1. Ge(001)-(2×1), bare except at the reaction site, reaction Al(CH3)2* → AlCH3* + CH3* (decomposition of an adsorbed fragment; the group's CH3 moves to a surface Ge atom that is three or more bonds from its site, and its Al atom bonds to a surface Ge atom that is two bonds from its site) at the two atoms of one dimer (Ge-Al(CH3)2 and Ge-CH3), 2.56 nm² cell: transition-state theory on HSE06-D3(BJ)//r2SCAN+rVV10 (remark: r2SCAN+rVV10 missed its lab check on barriers; a state with two lone dangling bonds may have a lower, spin-polarized form) log10 of the rate constant in s⁻¹ at 300 °C 6.5, log10 of the rate constant in s⁻¹ at 400 °C 7.3, log10 of the rate constant in s⁻¹ at 500 °C 7.9
2. zinc-blende GaAs (F-43m), As on Ga's site next to Ga on As's site, charge +1, spin 1/2, about Cs symmetry: DD-PBE0 on HSE06 geometries (remark: probably depends on the cell's size; sensitive to the k-mesh) integrated spin density summed over all As sites 0.48 electrons, integrated spin density summed over all Ga sites 0.52 electrons
3. amorphous In-Ga-Zn oxide (In:Ga:Zn = 3:1:1), In atom (bonded to 5 O at 2.08 to 2.29 Å), defect-free, quenched sample 6: HSE06 on r2SCAN geometries (remark: such values missed their lab check, which had only other elements; a learned potential made the glass) ¹¹⁵In quadrupolar coupling constant C_Q -210 MHz
4. Ir(acac)(CO)2 on the Ir(111) surface with a preadsorbed O coverage of 7.4 nm⁻², 1.61 nm² cell, acac: acetylacetonate: RPBE//rev-vdW-DF2 (remark: the same calculation in rev-vdW-DF2 missed its lab check on clean surfaces) ΔE_ads (negative for stable adsorption) 0.41 eV, weakening of adsorption relative to the clean surface (positive if weaker) 1.38 eV
5. non-crystalline Ga-Zn oxide of metal composition Ga:Zn = 1:2, Zn atom (bonded to 4 O; 2.55 Å from the defect) at interstitial H (charge +1; as a hydroxyl; nearest metals Zn at 2.2 Å, Ga at 2.5 Å, Zn at 2.5 Å, Zn at 2.9 Å and Ga at 3.0 Å): r²SCAN (remark: such values missed their lab check; a learned potential made the glass) ⁶⁷Zn C_Q 22.1 MHz, quadrupolar asymmetry parameter η_Q 0.88
6. beta-Ga2O3 (C2/m), pair made of iron on the gallium site and sulfur on the oxygen site, charge 0, spin 5/2, on the O site with 3 Ga at a mean 1.91 Å and the Ga site with 6 O at a mean 2.00 Å, about C1 symmetry, nucleus: Ga with 4 O at 1.83 to 1.86 Å, 3.35 Å from the atom with the most spin: PBEsol on HSE06 geometries e²qQ/h for ⁶⁹Ga -14.3 MHz, local spin population from Voronoi analysis 0.010 electrons
7. alpha-Al2O3 (R-3c), Hf on Al's site next to La on Al's site, charge 0, spin 1/2, about C3 symmetry, nucleus: Al with 6 O at 1.82 to 1.99 Å, 2.89 Å from the atom with the most spin, mean of 3 alike: PBEsol on HSE06 geometries ²⁷Al quadrupolar coupling constant 4.02 MHz, local spin population from Voronoi analysis 0.003 electrons
8. ferroelectric orthorhombic HfO2, carbon on the oxygen site, charge +2, at a 4-fold site of O, C1 symmetry, local vibrational mode: the highest of 2, mainly a stretch of O-C: PBEsol at r2SCAN's lattice (remark: its lab check passed, but had no case like this) harmonic vibrational frequency 864 1/cm
9. amorphous In-Ga oxide (In:Ga = 1:2), O atom (bonded to 2 In and 2 Ga; to 1 In and 2 Ga without the defect; 3.43 Å from the defect) at interstitial H (charge -1; as H on metal; nearest metals Ga at 1.6 Å, In at 2.1 Å, Ga at 2.8 Å, Ga at 2.8 Å and Ga at 2.8 Å): LAK on r2SCAN geometries (remark: such values missed their lab check; a learned potential made the glass; usually not the lowest form at this charge) ¹⁷O NMR quadrupolar coupling parameter C_Q 4.05 MHz
10. Si(100)-(2×1):I with one I per dimer atom, etch step (*Si)2(*SiI)SiI + H2O(g) + H2O(g) → (*Si)2(*SiI)Si(OH) + HI(g) + H2O(g) (H2O replacing I, with a second H2O as the proton's relay), 1.18 nm² cell: r2SCAN+rVV10 (remark: includes the strain of a crowded layer; its k-points omit Γ, so the gap may be too wide) E_LUMO − E_vac of the slab (after the step, any gaseous product desorbed) -4.10 eV
11. GaSb (F-43m), in tension along [221], other stresses relaxed: r²SCAN true tensile stress at 15% strain 9.27 GPa, true tensile stress at 17.5% strain 9.72 GPa, true tensile stress at 20% strain 9.79 GPa, true tensile stress at 21.2% strain 9.78 GPa, true tensile stress at 22.5% strain 9.10 GPa
12. chlorine incorporated in place of oxygen in an amorphous oxide of In, Ga and Zn in the atomic ratio 1:1:4, at an O site originally bonded to Ga at 1.85 Å, Ga at 1.85 Å, Zn at 1.92 Å: r²SCAN (remark: a learned potential made the glass; not checked against measurements; one site in one model) Fermi level, counted upwards from the conduction band minimum, at which the ion takes two electrons and parts into a neutral O vacancy and a distant ion (charge +1) 0.30 eV
13. 4H-SiC (P63mc), pair made of boron on the carbon site and the fluorine interstitial, 4H polytype, charge +4, Cs symmetry, atom: the defect's F, with 2 Si as neighbours: r²SCAN Si–F–Si valence angle 141 °
14. O/InP(110) with 12.2 O atoms nm⁻² adsorbed on the originally clean surface, 1.47 nm² cell: r2SCAN+rVV10 (remark: a rebuilt layer, which a real surface needn't reach; from a provisional projection) mean ICOHP(O–In) for added O with 1 In and 1 P neighbours -3.75 eV, ⟨ICOBI⟩_O–In bond order for added O with 1 In and 1 P neighbours 0.45, mean O-P ICOHP for added O bonded to 1 In and 1 P -11.81 eV, mean O–P BO from ICOBI for added O bound to 1 In and 1 P 0.98
15. (101) surface of α-cristobalite SiO2 with 4.9 Q³ silanols per nm², reaction O-H* + BCl3 + NMe3 → O-BCl2* + NMe3·HCl (first ligand exchange), 1.63 nm² cell: HSE06-D3(BJ)//r2SCAN+rVV10 (remark: not checked against measurements) ΔE_coads, both molecules before reaction, negative if bound -2.14 eV, ΔE_rxn (separated reactants → separated products, best site found) -1.42 eV
16. InAl3P4 (P-43m), lead on the indium site, an ordered alloy, with the pure elements as reservoirs: r2SCAN with HSE06 band edges (remark: not checked against measurements) formation energy with the Fermi level at midgap 1.44 eV, lowest-formation-energy charge state at midgap 1 e
17. adsorbate-free InAs(110), reaction H2 → H* + H* (dissociative adsorption), 1.57 nm² cell: transition-state theory on rev-vdW-DF2//r2SCAN+rVV10 (remark: r2SCAN+rVV10 missed its lab check on barriers) decadic logarithm of the rate per available site in 1/s, from the gas phase over the barrier, at 1 Torr and 100 °C -14.9, decadic logarithm of the rate per available site in 1/s, from the gas phase over the barrier, at 1 Torr and 200 °C -10.9, decadic logarithm of the rate per available site in 1/s, from the gas phase over the barrier, at 1 Torr and 300 °C -8.3, decadic logarithm of the rate per available site in 1/s, from the gas phase over the barrier, at 1 Torr and 400 °C -6.4
18. Ti on Si's site near the interface of pseudomorphic Si0.75Ge0.25 on Si(001), 2.1 Å into the Si0.75Ge0.25 from interface 1, at a site bonded to 4 Si: HSE (remark: one site in one model) net spin magnetic moment in charge state 0 0.00 μ_B, distance from the Ti atom to its nearest bonded neighbor, Si, in the 0 charge state 2.497 Å, partial charge of the titanium atom from intrinsic atomic orbitals, charge state 0 0.95 e
19. solid Li2Pb2(OtBu)6, molecular crystal, space group P21/c, 2 formula units per primitive cell: rev-vdW-DF2 smallest intermolecular Pb–Pb separation 4.19 Å
20. isolated Mn adatom on Ni(111) at an A step (square microfacet): RPBE (remark: the same calculation in r2SCAN+rVV10 missed its lab check on barriers) energy barrier for adatom hops across the upper terrace 0.053 eV, ledge diffusion barrier, hopping at the foot of the step 0.249 eV, barrier for adatom descent by rolling over the step edge, from the upper-edge site 0.505 eV, saddle-point energy for hopping down the step relative to the terrace-diffusion saddle point 0.542 eV, step-descent barrier by exchange, from the upper step edge 0.520 eV, E_ES (exchange), descent saddle relative to terrace saddle 0.557 eV
21. amorphous oxide with a metal composition of In:Ga:Zn = 10:1:1, O atom (neighbours In at 2.05 Å (which has 4 O), Zn at 2.08 Å (5 O), In at 2.20 Å (6 O), In at 2.26 Å (6 O); 1.77 Å from the defect) at an O vacancy (charge +2; the missing O was bonded to 4 In; nearest metals In at 2.0 Å, In at 2.2 Å, In at 2.3 Å, In at 2.3 Å and Ga at 3.4 Å): r²SCAN (remark: not checked against measurements; a learned potential made the glass; without the cell's charged background, about 0.2 eV higher per unit of positive charge; with the core hole its sign may differ) O 1s binding energy shift in the initial-state approximation, relative to the O mean in the pristine film 0.30 eV, O 1s binding energy shift in the initial-state approximation, relative to the same atom without the defect 0.75 eV
22. ZnF2 adsorbed on the Pt (111) facet: r2SCAN+rVV10//rev-vdW-DF2 (remark: the same calculation in rev-vdW-DF2 missed its lab check on binding energies) adsorption Gibbs free energy ΔG_ads(T, p) at T = 200 °C and p = 10 Pa, harmonic approximation -0.43 eV, adsorption Gibbs free energy ΔG_ads(T, p) at T = 300 °C and p = 10 Pa, harmonic approximation -0.22 eV, adsorption Gibbs free energy ΔG_ads(T, p) at T = 400 °C and p = 10 Pa, harmonic approximation -0.01 eV
23. amorphous oxide with a metal composition of In:Ga:Zn = 1:2:1, Zn atom (bonded to 3 O; to 4 O without the defect; 2.49 Å from the defect) at interstitial H (charge -1; as a hydroxyl; nearest metals Zn at 2.5 Å, Ga at 2.5 Å, Ga at 2.6 Å, Zn at 2.9 Å and Ga at 3.1 Å): HSE06 on r2SCAN geometries (remark: such values missed their lab check; a learned potential made the glass; it may ionize in a larger cell; metals trap two of the electrons, and in HSE06 such forms are almost never as stable as charge +1; includes a lasting rearrangement of the glass) ⁶⁷Zn C_Q 24.2 MHz
24. cubic diamond (C), substitutional selenium, charge +1, spin 1/2, about Cs symmetry, nucleus: Se with 4 C at 1.79 to 1.84 Å, part of the defect and with the most spin: HSE local spin population from Voronoi analysis 0.257 electrons, local s-channel spin population (PAW-sphere projection) 0.043 electrons, PAW-sphere p spin population of the atom 0.098 electrons, d-projected spin magnetization within the atom's PAW sphere 0.088 electrons